Calculations on TlSbSe2 [P2_1/m] with HSE yield a calculated energy band gap of 0.99 eV. Experiment gives TlSbSe2 (monoclinic, P21) a band gap of 0.82 eV (single crystal). Calculations on CuAu-ordered Ga2AsP [P-4m2] with HSE yield a calculated energy band gap of 1.87 eV. Experimentally, GaP0.5As0.5 (alloy, F-43m) has a band gap of 2.05 eV. With HSE06 with spin-orbit coupling, we obtain for GaGeSe [P-3m1] a calculated energy band gap of 0.66 eV. With r²SCAN, we obtain for Ba3V2S8 (barium vanadium sulfide) [I-43d] a calculated energy band gap of 1.82 eV. Calculations on YSiHBrF3 [Cmcm] with HSE yield a calculated energy band gap of 3.51 eV. With HSE, we obtain for BaY2S4 (barium yttrium sulfide) [Pnma] a calculated energy band gap of 2.69 eV. Calculations on BaCu4Al4 intermetallic [I4/mmm] with r²SCAN yield a calculated energy band gap of 0.00 eV. With HSE, we obtain for Tm5H4F11 [P-3m1] (remark: 4f levels left out) a calculated energy band gap of 5.62 eV. Calculations on LiAuSn intermetallic [P6_3/mmc] with r²SCAN yield a calculated energy band gap of 0.00 eV. With r²SCAN, we obtain for BeCdZn2P4 [P21] a calculated energy band gap of 0.89 eV. Calculations on CAsOF7 [Cm] with r2SCAN+D4 yield a calculated energy band gap of 6.22 eV. With r²SCAN, we obtain for SnMg6Ca3GeSi3 [P6_3] a calculated energy band gap of 0.24 eV. Calculations on Sr3Ta2O8 (strontium tantalum oxide) [I4_1/a] with HSE yield a calculated energy band gap of 5.75 eV. Calculations on AlSiP [Pmn2_1] with DD-r2SCANH yield a calculated energy band gap of 1.69 eV. Calculations on CuAu2TaSe4 (copper gold tantalum selenide) [P-42m] with HSE yield a calculated energy band gap of 1.44 eV. With r²SCAN, we obtain for CoNiPtSi6 (cobalt nickel platinum silicide) [Imm2] a calculated energy band gap of 0.00 eV. Calculations on KCdCl3 (potassium cadmium chloride) [Pnma] with HSE yield a calculated energy band gap of 5.07 eV. Calculations on SnCd3Cu9Sb3Se12S [R3] with HSE yield a calculated energy band gap of 1.82 eV. Calculations on CdI2-type RhTe2 with r2SCAN+rVV10 yield a calculated energy band gap of 0.00 eV. When RhTe2 (pyrite type, Pa-3) is measured, the band gap is 0 eV (a metal, no gap). With DD-r2SCANH with spin-orbit coupling, we obtain for Mg2HgZnTe4 (magnesium mercury zinc telluride) [I-4] a calculated energy band gap of 2.22 eV. With HSEsol, we obtain for Sn8LiRb4TeBr19 [P1] a calculated energy band gap of 2.73 eV. Calculations on Ge5SeS4 [R3m] with HSE yield a calculated energy band gap of 0.48 eV. Calculations on monoclinic VTe2 [C2/m] with HSE yield a calculated energy band gap of 0.00 eV. With HSE, we obtain for SrZn2As2 (strontium zinc arsenide) [P-3m1] a calculated energy band gap of 1.15 eV. Calculations on LiMgSb (lithium magnesium antimonide) [P4/nmm] with HSE yield a calculated energy band gap of 1.23 eV. Calculations on WFe2B2 (tungsten iron boride) [P4_2/mnm] with r²SCAN yield a calculated energy band gap of 0.00 eV. Calculations on RaNiO3 [P63/mmc] with HSE yield a calculated energy band gap of 3.31 eV. With HSE, we obtain for Lu2CrTh3O12 (lutetium chromium thorium oxide) [P-42m] a calculated energy band gap of 3.47 eV. Calculations on ScSbTe3 [R3m] with r2SCAN+rVV10 yield a calculated energy band gap of 0.70 eV. Calculations on Mg15CoO16 (magnesium cobalt oxide) [R-3m] with r2SCAN+U yield a calculated energy band gap of 2.90 eV. Calculations on Zr2NbTe7 [I4/mmm] with r2SCAN+rVV10 yield a calculated energy band gap of 0.00 eV. Calculations on BiTiWO6 (bismuth titanium tungsten oxide) [F-43m] with r²SCAN yield a calculated energy band gap of 0.00 eV.